DFT results

crystal; symmetry; system; functional; remark; result
Sn2P3O10; Cm; -; r2SCAN; -; volume 13.0 Å³ per atom
ordered Ti0.5Zr0.5O2; C2/m, no. 12; +1.5% [001] uniaxial strain; PBEsol; doubtful; mean electron effective mass 3.55 electron masses